Computed values

## B2Al3As4Sb [Imm2]
DFT-r2SCAN results
volume per atom: 20.2 Å³/atom

## In2Al4P3Sb3 [P3m1], -1% equibiaxial strain in (0001)
PET-MAD-S 1.6 (machine-learned potential) results
volume per atom: 26.1 Å³/atom

## YRhZn4 [F-43m]
r²SCAN+rVV10 results
volume per atom: 15.3 Å³/atom

## ZrSiC2 [Pmc21]
PET-MAD-S 1.6 (machine-learned potential) results
volume per atom: 13.0 Å³/atom

## Hf3FeCo2 [P-3m1]
DFT-PBEsol results
volume per atom: 15.0 Å³/atom

## Cs3NbSe2Te2 [Fmm2]
DFT-HSE06 results
volume per atom: 46.2 Å³/atom

## FeCo3Pt [P21/m], -1.5% biaxial strain in the (001) plane
DFT-PBEsol results
volume per atom: 11.5 Å³/atom

## Ti3Ni2Al [P4/mmm]
r²SCAN+rVV10 results
volume per atom: 14.2 Å³/atom